DFT results

Crystal; Space group; System; Functional; Remark; Result
cubic Fe1 Re3 Ti4; Im3̄m; -; DFT-PBEsol; -; "average DOS within approximately ±0.4 eV of the Fermi level 0.773 states/eV per atom; polycrystalline shear modulus in the Voigt-Reuss-Hill approximation 99.20 GPa; Hill-averaged Young's modulus 261.1 GPa; frequency of the highest optical mode at Γ in the computed cell 323.5 1/cm; excess enthalpy over a mechanical mixture of Pm3̄m TiRe and Pm3̄m TiFe 26.92 meV/atom; ν_VRH 0.316"
tetragonal P1 S1 Y2; P4/mmm; -; revTPSS; -; average DOS within approximately ±0.4 eV of the Fermi level 0.299 states/eV per atom
MgAuSb; F-43m; -; DFT-PBEsol; doubtful; average DOS within approximately ±0.4 eV of the Fermi level 0.172 states/eV per atom
cubic Ag1 Fe3; Pm3̄m; -; DFT-PBEsol; -; "average DOS within approximately ±0.4 eV of the Fermi level 0.983 states/eV per atom; spin polarisation near the Fermi level -51.96 %; polycrystalline shear modulus in the Voigt-Reuss-Hill approximation 61.90 GPa; Hill-averaged Young's modulus 166.6 GPa; frequency of the highest optical mode at Γ in the computed cell 278.7 1/cm; largest single-site spin moment (m_max) 2.506 μB"
monteponite (CdO); -; -; DFT (LDA); doubtful; average DOS within approximately ±0.4 eV of the Fermi level 0.042 states/eV per atom
ZrTaC2; P4/mmm; 1 + 1 superlattice; rev-vdW-DF2; doubtful; average DOS within approximately ±0.4 eV of the Fermi level 0.282 states/eV per atom
cubic Li1 Na3; Fm3̄m; -; DFT-PBE; -; "average DOS within approximately ±0.4 eV of the Fermi level 0.470 states/eV per atom; polycrystalline shear modulus in the Voigt-Reuss-Hill approximation 3.21 GPa; Hill-averaged Young's modulus 8.66 GPa; frequency of the highest optical mode at Γ in the computed cell 185.5 1/cm; mixing enthalpy (reference states: Li and Na, both in space group Im3̄m) 36.66 meV/atom; ν_VRH 0.348"
rock-salt ZrC; Fm-3m; -; DFT-PBE; -; average DOS within approximately ±0.4 eV of the Fermi level 0.162 states/eV per atom
beta-Sn; -; -; DFT (LDA); -; average DOS within approximately ±0.4 eV of the Fermi level 0.465 states/eV per atom
cubic Ag3 Mg4 Tl1; Im3̄m; -; DFT-r2SCAN; -; "average DOS within approximately ±0.4 eV of the Fermi level 0.257 states/eV per atom; excess enthalpy over a mechanical mixture of Pm3̄m MgTl and Pm3̄m MgAg 26.17 meV/atom"
cubic Ag1 Bi1 Mg1; F4̄3m; -; DFT (LDA); -; average DOS within approximately ±0.4 eV of the Fermi level 0.224 states/eV per atom
SrHg; Pm-3m; -; DFT (LDA); -; average DOS within approximately ±0.4 eV of the Fermi level 0.626 states/eV per atom
alpha-Ti; P6₃/mmc; -; DFT-PBE; -; average DOS within approximately ±0.4 eV of the Fermi level 1.255 states/eV per atom
cubic Cu3 Rh1; Pm3̄m; -; WC; -; average DOS within approximately ±0.4 eV of the Fermi level 0.811 states/eV per atom
cubic Ta1 W1; Pm3̄m; SL with (m, n) = (1, 1); DFT-PBEsol; -; "average DOS within approximately ±0.4 eV of the Fermi level 0.665 states/eV per atom; directionally averaged bare plasma frequency 8.218 eV; ρ0λ averaged over transport directions 6.178 10⁻¹⁶ Ω m²"
tetragonal Hf2 Ir1; I4/mcm; -; r2SCAN+rVV10; -; average DOS within approximately ±0.4 eV of the Fermi level 0.840 states/eV per atom